First-principles data

## AlC$_2$Nb$_4$Sn [No. 187], Ge substitutional on C, substituted fraction x = 1/8
PBEsol results
electronic DOS in a window of about ±0.4 eV centered on the Fermi energy: 0.478 states/eV per atom

## La2Pt2In [P4/mbm], Pb substituting for In, 1 in 6
PBEsol results
electronic DOS in a window of about ±0.4 eV centered on the Fermi energy: 0.609 states/eV per atom